Computed values

ScInSe2 (No. 166)
functional: r2SCAN+rVV10
theoretical band-gap energy: 0.24 eV

orthorhombic Cu2GeSe3 (No. 44)
functional: HSE
theoretical band-gap energy: 0.11 eV
experiment: band gap 0.8 eV (thermal gap)

Pb2CdF6 (P-62m)
functional: PBE0
theoretical band-gap energy: 4.79 eV

Tl5InTe4 (No. 125)
functional: r2SCAN+rVV10
theoretical band-gap energy: 0.11 eV

AlTi3N5 (No. 8)
functional: r²SCAN
theoretical band-gap energy: 0.77 eV

ZrCl (No. 166)
functional: LDA
theoretical band-gap energy: 0.00 eV

Li7VO4F4 (No. 216)
functional: r²SCAN
theoretical band-gap energy: 4.72 eV

CsAg2As (I41/amd)
functional: HSEsol
theoretical band-gap energy: 1.39 eV

Bi2AlO2F5 (C2/m)
functional: HSE
theoretical band-gap energy: 4.71 eV

Hf2SbO6 (No. 2)
functional: HSE
theoretical band-gap energy: 2.92 eV

Li3N (No. 221)
functional: HSE
theoretical band-gap energy: 1.71 eV
experiment: Li3N (P6/mmm): band gap 2.2 eV (300 K)

Li4TiO4 (Cmcm)
functional: GW (G0W0@HSE06)
theoretical band-gap energy: 8.16 eV

SiO2 (P6222)
functional: HSE
theoretical band-gap energy: 7.50 eV
experiment: SiO2 (amorphous): band gap 8.9 eV (approximate)

BaTbCuS3 (Cmcm)
functional: HSE
remark: 4f levels left out
theoretical band-gap energy: 2.04 eV

MgTaNb (No. 129)
functional: r²SCAN
theoretical band-gap energy: 0.00 eV

HfMnRh2 (No. 123)
functional: r²SCAN
theoretical band-gap energy: 0.00 eV

BaCu3AsS (No. 156)
functional: HSE
theoretical band-gap energy: 1.21 eV

PaOF3 (No. 160)
functional: HSE
theoretical band-gap energy: 5.27 eV

L12 TaRh3
functional: r²SCAN
theoretical band-gap energy: 0.00 eV

RaBa2ScS4F (I4/mcm)
functional: r²SCAN
theoretical band-gap energy: 2.95 eV

Hf2IrI2 (No. 166)
functional: r2SCAN+rVV10
theoretical band-gap energy: 0.00 eV

In2SnCl6 (No. 225)
functional: HSEsol
theoretical band-gap energy: 2.76 eV

LuZrBi (I4/mmm)
functional: r²SCAN
theoretical band-gap energy: 0.00 eV

Ba3BS4Cl (No. 140)
functional: GGA-PBE
theoretical band-gap energy: 2.48 eV